DFT results

Ba2 O6 Ti1 Zr1 in #225, +3% uniaxial strain along [001]; DFT-LDA (remark: doubtful); hole conductivity effective mass (directional harmonic mean): 1.198 m0
Ge1 O1 P2 Si1 in #9; DFT (PBEsol); cell volume per atom: 19 Å3/atom